CaF2 (space group P42/mnm) by PBE+D3(BJ) (remark: doubtful: it includes the strain energy of another functional's geometry) → energy difference ΔE with respect to the Pnma phase 22.95 meV/atom
anatase titanium(IV) oxide by r2SCAN (remark: doubtful: it includes the strain energy of another functional's geometry) → energy difference ΔE with respect to the Pnma phase -69.52 meV/atom